Computed values

When the (312) face of Nb2Ni (space group I4/mcm) (NM calculation) is calculated with DFT-r2SCAN, the surface formation energy is 2.60 J/m2. When Ba6IrAu (space group C2) is calculated with DFT-r2SCAN, the shear modulus μ is 6 GPa and the modulus of elasticity is 14 GPa. When Tl2AgGa3Al4S12 (space group P21) is calculated with DFT-r2SCAN, the volume is 23.5 Å3/atom. We ran optB88-vdW on 1T-TiTe2 (space group P-3m1) and found that its magnetic moment is 0.00 μ_B/atom. We ran r²SCAN+D4 on CdS (cadmium monosulfide) (space group P63/mmc) and found that its bulk modulus K is 66 GPa. In experiments on CdS (greenockite, P63mc), the bulk modulus is 60.7 GPa (single crystal, 298 K, adiabatic, constant electric field). We ran r²SCAN+U on the (110) face of K2ZnV2O7 (space group C2/c) and found that its surface formation energy is 0.43 J/m2. When Al2GeO5 (space group C2/c) (temperature: 300) is calculated with DFT-HSE06, the lattice part of the thermal conductivity parallel to c at room temperature (Boltzmann transport theory, HSE06 hybrid DFT) is 15.94 W/m·K. We ran DFT-r2SCAN on LuAgMg2S4 (space group Cmmm) and found that its ΔH_f is -1.54 eV atom⁻¹. When Mg3VO4 (space group P2/c) is calculated with r²SCAN+U, quasi-harmonic to first order, the orientation-averaged CLTE at room temperature calculated with r²SCAN+U is 9.8 ×10⁻⁶ K⁻¹, the average linear CTE (300–1000 K, r2SCAN+U) is 11.9 ×10⁻⁶ K⁻¹, the average Grüneisen parameter at room temperature (r2SCAN+U) is 1.49 and the thermal pressure coefficient (∂P/∂T)_V at room temperature (r2SCAN+U) is 4.83 MPa/K. We ran r²SCAN, intrinsic part, bands filled at 300 K on CaPt3S4 (space group Pm-3n) and found that its spin Hall conductivity σ_SH from the r2SCAN meta-GGA is 11 ħ/e S/cm and its unconventional spin Hall conductivity (r²SCAN, spin polarisation along the spin flow) is 0 ħ/e S/cm. When Li4WO5 (space group I4) is calculated with r²SCAN+U, the volumetric mass density is 5.48 g/cm3 and the signed distance to the hull of all other phases (positive above) is 32 meV/atom. We ran DFT-PBEsol on Cu2ZnAl (space group P3m1) and found that its volumetric mass density is 6.78 g/cm3 and its electronic density of states at the Fermi level N(E_F) is 0.23 per eV per atom. We ran DFT-r2SCAN on the (010) surface of RhSnSbO6 (space group Pc) and found that its surface formation energy is 1.76 J/m2. When MoZn2Al (space group I4/mmm) is calculated with DFT-PBEsol, the bulk modulus K is 145 GPa. When Nb3Ge (space group P42/n) is calculated with DFT-r2SCAN, the volumetric mass density is 8.34 g/cm3, the signed distance to the hull of all other phases (positive above) is 7 meV/atom, the E_coh is 6.17 eV atom⁻¹ and the electronic density of states at the Fermi level N(E_F) is 0.60 per eV per atom. Measurements on Nb3Ge (β-W type, Pm-3n) find a density of 8.47 g/cm³ (X-ray density). We ran DFT-r2SCAN on Al2Ti3O9 (space group C2/c) and found that its volume is 9.8 Å3/atom. We ran r²SCAN+U on LiCr(TeO3)2 (space group P21) and found that its ΔH_f is -1.66 eV atom⁻¹. When YSb3S6 (space group Pmn21) is calculated with MPB, on r²SCAN with the gap of HSE06, the minimum pitch between two waveguides at 1310 nm is 983 nm. When Y4Ni3Zn (space group Pmm2) is calculated with DFT-r2SCAN, the volume is 20.8 Å3/atom. When Cs2NiTe2 (space group C2) is calculated with r²SCAN+rVV10, the magnetic moment is 0.00 μ_B/atom. When BiCrO3 (space group C2/c) is calculated with r²SCAN+U, the bulk modulus K is 140 GPa. When CdZn2Sb3 (space group Pnnm) is calculated with DFT-HSE06, the theoretical electronic band gap is 0.35 eV. When 2H-LiTaSe2 (temperature: 300) is calculated with Boltzmann equation in r²SCAN+rVV10, the average lattice thermal conductivity at room temperature (r2SCAN+rVV10) is 9.9 W/m·K, the worst-direction phonon thermal conductivity k_ph at room temperature (Boltzmann transport, r2SCAN) is 3.56 W/m·K, the r2SCAN Boltzmann-transport lattice thermal conductivity anisotropy (highest/lowest direction) at room temperature is 3.69, the average relative linewidth ⟨Γ/ω⟩ at room temperature from the r2SCAN phonon Boltzmann equation is 1.98 % and the proportion of κ_L due to wave-like phonon tunnelling at room temperature (Boltzmann equation, r2SCAN) is 0.78 %. When CsFe4Te4 (space group Cmmm) (double counting: fixed, bands: r2scan, kelvin: 600) is calculated with r²SCAN+DMFT at 600 K with a fixed double counting, the sensitivity of the electrical resistivity to a factor-of-ten decrease in the assumed scattering rate is 2 % and the electronic thermal conductivity κ_e in the paramagnetic state at 600 K from DMFT is 1.6 W/m·K.